Calculated properties

Task: estimate the ωB97M-V/SMD//B3LYP-D4 result for the fourth intermediate in the aqueous cleavage of the Si-O bond of SiF3-OSi(NH2)3 (a cluster model of silicon oxynitride) by OH⁻ (3 further explicit waters, etchant at 1 mol/L, associative path; at this point: adduct).
Answer: WBI of the Si–O bond to the leaving group 0.52, charge of the central Si in Knizia's intrinsic atomic orbital scheme 1.91 e and charge of the departing O atom in the intrinsic atomic orbital basis -1.03 e

Task: estimate the ωB97M-V/SMD//B3LYP-D4 result for the third transition state in the aqueous cleavage of the Si-O bond of Si(OSiH3)F2-OSiH3 (a cluster model of SiO2) by water (helped by H2PO4⁻) (3 further explicit waters, etchant at 1 mol/L, associative path; at this point: H transfer).
Answer: WBI of the Si–O bond to the leaving group 0.45, charge of the central Si in Knizia's intrinsic atomic orbital scheme 1.96 e and charge of the departing O atom in the intrinsic atomic orbital basis -0.91 e

Q: What does ωB97M-V/SMD//B3LYP-D4 give for Si(CH3)(OH)2-OSi(OH)3 in an aqueous medium (before the bond indicated by the dash is attacked)?
A: The WBI of the Si–O bond to the leaving group is 0.70, the charge of the central Si in Knizia's intrinsic atomic orbital scheme is 1.86 e, the charge of the departing O atom in the intrinsic atomic orbital basis is -1.02 e, the energy of the highest occupied molecular orbital is -11.260 eV and the E_LUMO (possibly a diffuse state) is 0.559 eV.

Task: estimate the ωB97M-V/SMD//B3LYP-D4 result for the fourth intermediate in the aqueous cleavage of the Si-O bond of SiF3-OSi(OH)3 (a cluster model of SiO2) by F⁻ with NH4⁺ (3 further explicit waters, etchant at 1 mol/L, its parts already together, associative path; at this point: adduct).
Answer: WBI of the Si–O bond to the leaving group 0.31, charge of the central Si in Knizia's intrinsic atomic orbital scheme 1.98 e and charge of the departing O atom in the intrinsic atomic orbital basis -0.85 e

Task: estimate the ωB97M-V/SMD//B3LYP-D4 result for the TS2 structure on the Si–O cleavage pathway of Si(OSiH3)(OH)2-OH (a molecular model of SiO2) reacting with H3PO4 in water (3 further explicit waters, etchant at 1 mol/L, associative path; at this point: Si-O breaks).
Answer: WBI of the Si–O bond to the leaving group 0.22, charge of the central Si in Knizia's intrinsic atomic orbital scheme 1.90 e and charge of the departing O atom in the intrinsic atomic orbital basis -0.73 e

Task: estimate the ωB97M-V/SMD//B3LYP-D4 result for the intermediate of the Si(OSiH3)2Cl-OSiH3 + F⁻ reaction (Si–O cleavage, aqueous, SiO2 cluster model) (3 further explicit waters, etchant at 1 mol/L, associative path; at this point: adduct).
Answer: WBI of the Si–O bond to the leaving group 0.72, charge of the central Si in Knizia's intrinsic atomic orbital scheme 1.82 e, charge of the departing O atom in the intrinsic atomic orbital basis -1.01 e and WBI(Si–F, new bond) 0.47

Task: estimate the ωB97M-V/SMD//B3LYP-D4 result for the first intermediate in the aqueous cleavage of the Si-O bond of Si-OH at a corner of the cage Si4O6, whose other corners bear H (a cluster model of SiO2) by HF with H3O⁺ (3 further explicit waters, etchant at 1 mol/L, its parts already together, associative path; at this point: adduct).
Answer: WBI of the Si–O bond to the leaving group 0.69, charge of the central Si in Knizia's intrinsic atomic orbital scheme 1.91 e, charge of the departing O atom in the intrinsic atomic orbital basis -0.83 e and WBI(Si–F, new bond) 0.49

Task: estimate the ωB97M-V/SMD//B3LYP-D4 result for the first transition state in the aqueous cleavage of the Si-O bond of SiH2(OH)-OSiH3 (a cluster model of hydrogen silsesquioxane) by acid hydrolysis with H3O⁺ (3 further explicit waters, etchant at 1 mol/L, associative path; at this point: Si-O forms and H transfer).
Answer: WBI of the Si–O bond to the leaving group 0.46, charge of the central Si in Knizia's intrinsic atomic orbital scheme 1.33 e, charge of the departing O atom in the intrinsic atomic orbital basis -0.89 e and Si-O Wiberg bond order (forming bond) 0.37

Q: What does ωB97M-V/SMD//B3LYP-D4 give for the fifth transition state in the aqueous cleavage of the Si-O bond of Si(OH)3-OSn(OH)3 (a cluster model of a silicate of Sn) by H3PO4 (3 further explicit waters, etchant at 1 mol/L, associative path; at this point: Si-O breaks)?
A: The WBI of the Si–O bond to the leaving group is 0.23, the charge of the central Si in Knizia's intrinsic atomic orbital scheme is 1.90 e and the charge of the departing O atom in the intrinsic atomic orbital basis is -0.86 e.

Q: What does ωB97M-V/SMD//B3LYP-D4 give for the 1st TS for Si-O cleavage with HF2⁻(aq) as the etching species and the Si(OH)F2-OSiH3 cluster standing in for SiO2 (no further explicit waters, etchant at 1 mol/L, associative path; at this point: Si-F forms)?
A: The WBI of the Si–O bond to the leaving group is 0.75, the charge of the central Si in Knizia's intrinsic atomic orbital scheme is 2.04 e, the charge of the departing O atom in the intrinsic atomic orbital basis is -1.02 e and the Si-F Wiberg bond order (forming bond) is 0.14.

Q: What does ωB97M-V/SMD//B3LYP-D4 give for the third transition state in the aqueous cleavage of the Si-O bond of SiF3-OSi(OH)3 (a cluster model of SiO2) by H3PO4 with H3O⁺ (3 further explicit waters, etchant at 1 mol/L, its parts already together, associative path; at this point: H transfer) (remark: a structure keeps a stray imaginary mode; the vibrations don't confirm a saddle)?
A: The WBI of the Si–O bond to the leaving group is 0.45, the charge of the central Si in Knizia's intrinsic atomic orbital scheme is 1.96 e and the charge of the departing O atom in the intrinsic atomic orbital basis is -0.91 e.

Q: What does ωB97M-V/SMD//B3LYP-D4 give for the first transition structure for H3O⁺-assisted scission of the Si-O bond of Si(OH)3-OSiH3, a molecular model of SiO2, by HF in water (3 further explicit waters, etchant at 1 mol/L, its parts already together, associative path; at this point: Si-F forms and H transfer)?
A: The WBI of the Si–O bond to the leaving group is 0.64, the charge of the central Si in Knizia's intrinsic atomic orbital scheme is 1.91 e, the charge of the departing O atom in the intrinsic atomic orbital basis is -1.04 e and the Si-F Wiberg bond order (forming bond) is 0.27.